Computed values

Ca₁₂Co₇FeO₂₄ (#3)
functional: r²SCAN+U shifted to the HSE06 gap
computed excess of the optical onset over the energy gap: 0.18 eV
direct optical absorption onset E_onset at 10 μm⁻¹: 3.41 eV
α_dir(589 nm): 0.00 per μm
ideal PCE at 0.5 μm absorber thickness (direct transitions only): 7.4 %

Na₃NiRh₃S₈ (#166)
functional: DFT-r2SCAN
conduction-band effective mass parallel to the ab plane: 0.65 m_e
conduction-band effective mass along c: 0.91 m_e